When NaCuZn2Cl6 in C2/c is calculated with r2SCAN+rVV10, the distance between the nearest copper and chlorine atoms is 2.23 angstrom, the distance between the nearest zinc and chlorine atoms is 2.26 angstrom and the distance between the nearest sodium and chlorine atoms is 2.69 angstrom.

When CuNiF4 in P21/c is calculated with r2SCAN+U, the single-crystal elastic constant C11 is 180 GPa, the single-crystal elastic constant C12 is 109 GPa, the single-crystal elastic constant C13 is 87.0 GPa, the single-crystal elastic constant C22 is 137 GPa, the single-crystal elastic constant C23 is 87.0 GPa and the single-crystal elastic constant C33 is 160 GPa.

When monoclinic ordered Ba1.5Sr0.5YbReO6 in Cm is calculated with r2SCAN, the ⟨q_Bader⟩(Ba) is 1.58 e, the ⟨q_Bader⟩(Sr) is 1.65 e, the ⟨q_Bader⟩(Yb) is 1.97 e, the ⟨q_Bader⟩(Re) is 2.64 e and the ⟨q_Bader⟩(O) is -1.30 e.

We ran r2SCAN+rVV10 on tetragonal Bi2Nb in I4/mcm and found that its ρλ figure of merit along the worst transport axis is 24.6 ×10⁻¹⁶ Ω m².

When Sr2CuTe2F2 in P-4m2 is calculated with r2SCAN, the D(E_F) with spin-orbit interaction is 0.31 per eV per atom.

When Ni9Ga2Te in P4/mmm is calculated with r2SCAN, the magnetization is 0.16 T and the spin polarisation P(E_F) is -39 %.

When the 119Sn Mössbauer spectrum of Pd7SnSb2As2 in I4/mmm is calculated with r2SCAN, the Sn isomer shift relative to CaSnO3 or SnO2 is 1.68 mm/s, the Sn quadrupole splitting is -0.26 mm/s, the EFG tensor eigenvalue V_zz for Sn is 3.20 ×10²¹ V/m² and the electric field gradient asymmetry η at the tin nucleus is 0.00.

When monoclinic RuAg3I2Cl6 in C2/m is calculated with r2SCAN+rVV10, the modulus of the Ru atomic spin moment with SO coupling is 1.19 Bohr magnetons.

When SrNiPdSb2 in P4/nmm is calculated with r2SCAN, the plasma energy is 3.76 eV, the Fermi velocity v_F (rms) is 4.76 ×10⁵ m/s, the ρ_0 × λ is 18.0 ×10⁻¹⁶ Ω m², the lowest plasma frequency ω_p is 1.94 eV, the largest principal plasma frequency is 4.40 eV and the ρλ product along the best axis is 13.5 ×10⁻¹⁶ Ω m².

We ran r2SCAN+rVV10 on La2Y2S3 in C2/m and found that its unscreened free-carrier plasma energy ħω_p is 2.92 eV, its lowest unscreened intraband plasma energy over electric-field directions is 2.33 eV, its energy of the lowest-lying plasmon is 12.61 eV, its LSPR quality factor −ε′/ε″ (λ = 633 nm) is 0.80, its opaque-surface solar absorptance α_sol is 45 % and its visible light transmittance of a 10 nm film is 55 %.

When tetragonal Pt3SrAs in I4mm is calculated with r2SCAN, the calculated E_gap with SO coupling is 0.00 eV.

We ran r2SCAN on tetragonal AuPd2Sc2 in P4/mbm and found that its ε_1 at 633 nm is -1.5 and its imaginary part of the dielectric function at 633 nm is 13.